{"formula": "amorphous Si3N4 with 4.3×10¹⁴ cm⁻² NH2 and 4.3×10¹⁴ cm⁻² NH", "case": "reaction N-H* + MoCl5 → N-MoCl4* + HCl at a full inhibitor layer of benzotriazole (bound by benzotriazole + NH2* → C6H4N3* + NH3; 3.4 per nm²), 1.16 nm² surface unit cell, gas-phase pressure of 10 Pa", "xc": "transition-state theory on r2SCAN+rVV10", "remark": "not checked against measurements; a higher saddle may lie on the way; an unconfirmed saddle; its edge-sharing tetrahedra may be unusually reactive; one patch of a glass that a learned potential made; the slab has a lower form; with estimated vibrations", "log10 of the prefactor of the reaction from the adsorbed state in s⁻¹ (400 °C)": 10.7, "log10 of the rate constant of the reaction from the adsorbed state in s⁻¹ (400 °C)": -8.4}
{"formula": "bare W(110)", "case": "reaction [CH2O]* + Mo(cht)(CO)3 → [CH2O]Mo(cht)(CO)2* + CO (Mo(cht)(CO)3 = tricarbonyl(cycloheptatriene)molybdenum) at a full inhibitor layer of trimethoxy(propyl)silane (bound by Si(nPr)(OMe)3 → SiC5H13O2* + CH2O* + ½ H2; 2.0 per nm²), 1.48 nm² cell, gas at 10 Pa", "xc": "transition-state theory on r2SCAN+rVV10", "remark": "not checked against measurements; from a constrained structure, not a true saddle; the constraint may raise the top; with estimated vibrations", "log10 of the prefactor of the reaction from the adsorbed state in s⁻¹ (250 °C)": 9.4, "log10 of the rate constant of the reaction from the adsorbed state in s⁻¹ (250 °C)": -11.3}
{"formula": "methylated amorphous SiO2 with 2.8 Si-CH3/nm² and 1.4 OH/nm² (model of SiOCH)", "case": "reaction HexSH → C6H13S* + H* (by S-H scission, opening one of the surface's Si-O bonds; HexSH = hexanethiol), 1.45 nm² surface unit cell, gas-phase pressure of 10 Pa", "xc": "transition-state theory on r2SCAN+rVV10", "remark": "this method missed its lab check on sticking probabilities; one patch of a glass that a learned potential made; the slab may have a lower form; with estimated vibrations", "log10 of the prefactor of the reaction from the adsorbed state in s⁻¹ (250 °C)": 11.9, "log10 of the rate constant of the reaction from the adsorbed state in s⁻¹ (250 °C)": -5.9}
{"formula": "TiN(111), with a full layer of O in the places of the next N, and H on one O in three", "case": "reaction O-H* + Ru(chd)(CO)3 → O-Ru(CO)3(chd·H)* (Ru(chd)(CO)3 = tricarbonyl(1,3-cyclohexadiene)ruthenium), 0.93 nm² cell, gas at 10 Pa", "xc": "transition-state theory on r2SCAN+rVV10", "remark": "this method missed its lab check on sticking probabilities; with estimated vibrations", "log10 of the prefactor of the reaction from the adsorbed state in s⁻¹ (250 °C)": 14.6, "log10 of the rate constant of the reaction from the adsorbed state in s⁻¹ (250 °C)": -6.8}
{"formula": "bare (111) face of copper", "case": "reaction Hf(NEtMe)4 → Hf(NEtMe)3* + NEtMe* (Hf(NEtMe)4 = tetrakis(ethylmethylamido)hafnium) at a full inhibitor layer of ethanol (bound by EtOH → C2H5O* + ½ H2; 4.7 per nm²), 1.48 nm² surface unit cell, gas-phase pressure of 10 Pa", "xc": "transition-state theory on r2SCAN+rVV10", "remark": "not checked against measurements; from a constrained structure, not a true saddle; the inhibitors move aside, over an unknown barrier; with estimated vibrations", "log10 of the prefactor of the reaction from the adsorbed state in s⁻¹ (250 °C)": 10.9, "log10 of the rate constant of the reaction from the adsorbed state in s⁻¹ (250 °C)": 0.1}
{"formula": "bare (110) face of molybdenum", "case": "reaction MoO2Cl2 → MoO2Cl* + Cl* at a full inhibitor layer of butanal (bound by butanal → C4H7O* + ½ H2; 5.9 per nm²), less one molecule per cell,, 1.54 nm² surface unit cell, gas-phase pressure of 10 Pa", "xc": "transition-state theory on r2SCAN+rVV10", "remark": "not checked against measurements; from a constrained structure, not a true saddle; the adsorbed precursor is ionized, so this holds only at about one per cell; the top may be a constrained point on the way into the layer; with estimated vibrations", "log10 of the prefactor of the reaction from the adsorbed state in s⁻¹ (400 °C)": 11.8, "log10 of the rate constant of the reaction from the adsorbed state in s⁻¹ (400 °C)": 12.3}
{"formula": "bare (0001) face of ruthenium", "case": "reaction Ru(EtCp)2 → C14H17Ru* + H* (by C-H scission; Ru(EtCp)2 = bis(ethylcyclopentadienyl)ruthenium) at a full inhibitor layer of butanal (bound by butanal → C4H7O* + ½ H2; 3.8 per nm²), less one molecule per cell,, 1.57 nm² surface unit cell, gas-phase pressure of 10 Pa", "xc": "transition-state theory on r2SCAN+rVV10", "remark": "not checked against measurements; the inhibitors move aside, over an unknown barrier; with estimated vibrations", "log10 of the prefactor of the reaction from the adsorbed state in s⁻¹ (250 °C)": 12.8, "log10 of the rate constant of the reaction from the adsorbed state in s⁻¹ (250 °C)": 13.0, "log10 of the reverse rate constant in s⁻¹ (250 °C)": 6.2, "log10 of the reaction probability per collision (250 °C)": 0.0}
{"formula": "amorphous Al2O3 with 7.2 OH per nm²", "case": "reaction O-H* + Mo(PhEt)2 → O-Mo(PhEt)(PhEt·H)* (Mo(PhEt)2 = bis(ethylbenzene)molybdenum) at a full inhibitor layer of aniline (bound by aniline + OH* → C6H6N* + H2O; 4.5 per nm²), 1.11 nm² cell, gas at 10 Pa", "xc": "transition-state theory on r2SCAN+rVV10", "remark": "not checked against measurements; a structure isn't fully relaxed; a surface atom is drawn up, over an unknown barrier; crowded by its periodic images; from a constrained structure, not a true saddle; one patch of a glass that a learned potential made; the slab has a lower form; with estimated vibrations", "log10 of the prefactor of the reaction from the adsorbed state in s⁻¹ (250 °C)": 12.2, "log10 of the rate constant of the reaction from the adsorbed state in s⁻¹ (250 °C)": -79.0}